Simulation summary

With hybrid DFT (HSE06), we obtain for Pt replacing Ti in anatase TiO2 (chemical potentials referenced to the elemental phases) (remark: a hybrid suits this metal reservoir poorly; not checked against measurements) a defect formation enthalpy with the Fermi energy at midgap of 9.19 eV, a defect charge state q (EF at midgap) of 0.00 e, a defect formation energy at the valence band maximum (q = +3) of 6.30 eV, a defect formation energy at the valence band maximum (q = +2) of 7.02 eV, a defect formation energy at the valence band maximum (q = +1) of 8.06 eV and a defect formation energy at the valence band maximum (q = 0) of 9.19 eV.
Calculations on Cr replacing Ga in zinc blende GaSb (chemical potentials referenced to the elemental phases) with rev-vdW-DF2 with HSE06 band edges (remark: an unsure finite-size correction; not checked against measurements) yield a defect formation enthalpy with the Fermi energy at midgap of 1.81 eV and a defect charge state q (EF at midgap) of 0.00 e.
With rev-vdW-DF2 with HSE06 band edges, we obtain for a Ni interstitial defect in monoclinic ZrO2 (P21/c, #14) (chemical potentials referenced to the elemental phases) (remark: a lower state may be missing; not checked against measurements) a defect formation enthalpy with the Fermi energy at midgap of 1.69 eV and a defect charge state q (EF at midgap) of 2 e.
With rev-vdW-DF2 with HSE06 band edges, we obtain for Ca on Ta's site in B-Ta2O5 (C2/c) (with the pure elements as reservoirs) (remark: not checked against measurements) a defect formation enthalpy with the Fermi energy at midgap of 4.00 eV and a defect charge state q (EF at midgap) of -3 e.
With hybrid DFT (HSE06), we obtain for P on Zn's site in ZnInGaO4 (R3m) (with the pure elements as reservoirs) (remark: not checked against measurements) a defect formation enthalpy with the Fermi energy at midgap of -4.30 eV, a defect charge state q (EF at midgap) of 3 e and a defect formation energy at the valence band maximum (q = +3) of -8.85 eV.
Calculations on As on O's site in ZrSiO4 (I41/amd) (with the pure elements as reservoirs) with hybrid DFT (HSE06) (remark: not checked against measurements) yield a defect formation enthalpy with the Fermi energy at midgap of 9.33 eV, a defect charge state q (EF at midgap) of 1 e, a defect formation energy at the valence band maximum (q = +3) of 0.53 eV, a defect formation energy at the valence band maximum (q = +1) of 6.11 eV, a defect formation energy at the valence band maximum (q = 0) of 9.47 eV and a defect formation energy at the valence band maximum (q = -1) of 13.63 eV.
With r2SCAN with HSE06 band edges, we obtain for Cd on Si's site in 4H-SiC (P63mc) (on the 2b site with 4 C neighbours at a mean 1.89 Å, with the pure elements as reservoirs) (remark: not converged with the cell's size; not checked against measurements) a defect formation enthalpy with the Fermi energy at midgap of 5.81 eV and a defect charge state q (EF at midgap) of -1 e.
With hybrid DFT (HSE06), we obtain for Pb replacing Y in bixbyite Y2O3 (site 8a, first shell 6 × O at 2.28 Å on average, μi = μi(elemental)) (remark: a hybrid suits this metal reservoir poorly; not checked against measurements) a defect formation enthalpy with the Fermi energy at midgap of 7.52 eV, a defect charge state q (EF at midgap) of -1 e, a defect formation energy at the valence band maximum (q = +1) of 5.15 eV, a defect formation energy at the valence band maximum (q = -1) of 10.35 eV, a defect formation energy at the valence band maximum (q = -2) of 15.73 eV and a defect formation energy at the valence band maximum (q = -3) of 21.27 eV.
With hybrid DFT (HSE06), we obtain for Pt replacing B in h-BN (chemical potentials referenced to the elemental phases) (remark: a hybrid suits this metal reservoir poorly; not checked against measurements) a defect formation enthalpy with the Fermi energy at midgap of 9.18 eV, a defect charge state q (EF at midgap) of 0.00 e, a defect formation energy at the valence band maximum (q = +1) of 7.41 eV, a defect formation energy at the valence band maximum (q = 0) of 9.18 eV, a defect formation energy at the valence band maximum (q = -1) of 12.29 eV and a defect formation energy at the valence band maximum (q = -2) of 16.63 eV.
With r2SCAN with HSE06 band edges, we obtain for Zn replacing Ga in monoclinic Ga2O3 (Wyckoff position 4i, 4-fold coordinated by O at 1.85 Å on average, Δμi = 0 for all elements (elemental references)) (remark: not checked against measurements) a defect formation enthalpy with the Fermi energy at midgap of 2.47 eV and a defect charge state q (EF at midgap) of -1 e.
With rev-vdW-DF2 with HSE06 band edges, we obtain for interstitial Ru in In3AlAs4 (P-43m) (an ordered alloy, with the pure elements as reservoirs) (remark: a lower state may be missing; not checked against measurements) a defect formation enthalpy with the Fermi energy at midgap of 2.85 eV and a defect charge state q (EF at midgap) of 1 e.
Calculations on Zr replacing Cd in hexagonal CdS (chemical potentials referenced to the elemental phases) with hybrid DFT (HSE06) (remark: a hybrid suits this metal reservoir poorly; not checked against measurements) yield a defect formation enthalpy with the Fermi energy at midgap of -2.05 eV, a defect charge state q (EF at midgap) of 2 e, a defect formation energy at the valence band maximum (q = +2) of -4.28 eV and a defect formation energy at the valence band maximum (q = +1) of -2.41 eV.
Calculations on F replacing Se in 2H-MoSe2 (P63/mmc, #194) (chemical potentials referenced to the elemental phases) with rev-vdW-DF2 with HSE06 band edges (remark: not checked against measurements) yield a defect formation enthalpy with the Fermi energy at midgap of -0.71 eV and a defect charge state q (EF at midgap) of 1 e.
Calculations on Si replacing F in α-AlF3 (R-3c, #167) (chemical potentials referenced to the elemental phases) with rev-vdW-DF2 with HSE06 band edges (remark: not checked against measurements) yield a defect formation enthalpy with the Fermi energy at midgap of 8.79 eV and a defect charge state q (EF at midgap) of 1 e.
With rev-vdW-DF2 with HSE06 band edges, we obtain for a P interstitial defect in γ-InSe (chemical potentials referenced to the elemental phases) (remark: a lower state may be missing; not checked against measurements) a defect formation enthalpy with the Fermi energy at midgap of 1.99 eV and a defect charge state q (EF at midgap) of 0.00 e.
With r2SCAN with HSE06 band edges, we obtain for a Zn interstitial defect in ordered Sc0.125Al0.875N (Cm, #8) (atomically ordered alloy, each species in equilibrium with its pure elemental phase) (remark: a lower state may be missing; not checked against measurements) a defect formation enthalpy with the Fermi energy at midgap of 4.37 eV and a defect charge state q (EF at midgap) of 2 e.
With rev-vdW-DF2 with HSE06 band edges, we obtain for interstitial N in HfZrO4 (P-1) (an ordered alloy, with the pure elements as reservoirs) (remark: a lower state may be missing; not checked against measurements) a defect formation enthalpy with the Fermi energy at midgap of 3.99 eV and a defect charge state q (EF at midgap) of -1 e.
Calculations on a Ti interstitial defect in ordered Ga0.125Al0.875N (Cm, #8) (atomically ordered alloy, each species in equilibrium with its pure elemental phase) with rev-vdW-DF2 with HSE06 band edges (remark: a lower state may be missing; not checked against measurements) yield a defect formation enthalpy with the Fermi energy at midgap of 5.73 eV and a defect charge state q (EF at midgap) of 2 e.
With rev-vdW-DF2 with HSE06 band edges, we obtain for Cu replacing As in As2Se3 (C2/m, #12) (Wyckoff position 4i, 6-fold coordinated by Se at 2.68 Å on average, Δμi = 0 for all elements (elemental references)) (remark: not checked against measurements) a defect formation enthalpy with the Fermi energy at midgap of 0.64 eV and a defect charge state q (EF at midgap) of -1 e.
With rev-vdW-DF2 with HSE06 band edges, we obtain for Nb replacing Zr in Pb2ZrTiO6 (R3m, #160) (chemical potentials referenced to the elemental phases) (remark: not checked against measurements) a defect formation enthalpy with the Fermi energy at midgap of 1.29 eV and a defect charge state q (EF at midgap) of 1 e.
With r2SCAN+rVV10 with HSE06 band edges, we obtain for Re replacing Mo in 3R-MoS2 (R3m, #160) (chemical potentials referenced to the elemental phases) (remark: not checked against measurements) a defect formation enthalpy with the Fermi energy at midgap of 1.65 eV and a defect charge state q (EF at midgap) of 1 e.
Calculations on a Cr interstitial defect in ferroelectric orthorhombic HfO2 (chemical potentials referenced to the elemental phases) with r2SCAN with HSE06 band edges (remark: a lower state may be missing; not checked against measurements) yield a defect formation enthalpy with the Fermi energy at midgap of 2.40 eV and a defect charge state q (EF at midgap) of 3 e.
Calculations on a Mg interstitial defect in alpha-Al2O3 (R-3c, #167) (chemical potentials referenced to the elemental phases) with r2SCAN with HSE06 band edges (remark: a lower state may be missing; not checked against measurements) yield a defect formation enthalpy with the Fermi energy at midgap of 2.25 eV and a defect charge state q (EF at midgap) of 2 e.
With rev-vdW-DF2 with HSE06 band edges, we obtain for Bi replacing As in CuAu-ordered Ga0.5Al0.5As (atomically ordered alloy, each species in equilibrium with its pure elemental phase) (remark: not checked against measurements) a defect formation enthalpy with the Fermi energy at midgap of 1.52 eV and a defect charge state q (EF at midgap) of 0.00 e.